First-principles data

compound; space group; case; functional; remark; result
Ba2Ag2Sn; C2/c; -; r2SCAN meta-GGA; -; "modulus of elasticity in shear 17 GPa; tensile modulus 44 GPa"
Pb4TiO10; P-1; -; py-sc-fermi, on r²SCAN's energies with HSE06's band edges; -; "log10 of the free electron concentration in cm⁻³ at 300 K 20.6; distance of the Fermi level below the conduction band edge (Ec − EF) at 300 K -0.95 eV; log10 of the dissolved donor concentration in cm⁻³ 20.6"
PdSbAs; P213; -; r²SCAN+rVV10; -; heat of formation -0.3 eV/atom
CeThCN; P4/mmm, No. 123; -; r2SCAN meta-GGA; -; {001} Wulff area fraction 30.8 %
Mg7Sn(CO3)8; R-3, No. 148; NM calculation; r²SCAN+U; -; ρ_calc 3.24 g/cm3
keatite (SiO2); P43212; interstitial Na; r2SCAN meta-GGA; may include the filling of a band; voltage for inserting one sodium atom -1.35 V
spinel ZnGa2O4; Fd-3m; (100) surface; r²SCAN+rVV10; may be polar; γ_surf 2.1 J m-2
AgHgS; P21/c, No. 14; -; r2SCAN meta-GGA; -; "ρ_calc 7.90 g/cm3; energy relative to the most stable decomposition products 46 meV per atom; crystal binding energy relative to isolated atoms 2.21 eV/atom"
Hg2CdZnS4; I-42m, No. 121; -; HSE06+D3; -; "theoretical Eg (direct) 1.46 eV; theoretical fundamental gap including spin–orbit effects 1.45 eV; ρ_calc 6.32 g/cm3; energy relative to the most stable decomposition products 10 meV per atom"
Na3LiWO5; P-1; -; r2SCAN meta-GGA; -; magnetization M 0.0 μB per atom
AgSbTe; Pnma, No. 62; elements: metals; r2SCAN meta-GGA; -; energy cost of the most favourable interchange of two atoms of different species 0.97 eV
wadeite-type Rb2SnSi3O9; -; -; HSE06 hybrid DFT; -; heat of formation -2.5 eV/atom
Zn3Ti2O7; Cmc21, No. 36; (1 0 0) slab; r2SCAN meta-GGA; -; γ_surf 1.0 J m-2
CaSn; Cmcm, No. 63; (1 0 0) slab; r2SCAN meta-GGA; on (100), with the saddle 0.14 eV below the gas; r²SCAN barrier height Eb for dissociative chemisorption of gaseous NH3 0.00 eV
KFeF4; Cmcm, No. 63; (0 1 0) slab; the study of adsorption in HSE06 (starting from r²SCAN's structures); -; CO adsorption energy (HSE06) -0.10 eV
CaLaMgTaO6; Pc; -; r²SCAN+rVV10; -; "interband spacing to the next-higher band at the electron band edge 0.22 eV; minimum energy spacing between the highest and second-highest valence bands near the band edge 0.00 eV; smallest principal effective mass of holes 5.01 m₀; mh* along the heaviest direction 8.99 m₀; energy separation between the VBM and the opposite-spin valence band edge 0.00 eV; VB1–VB2 splitting at the VBM 0.12 eV"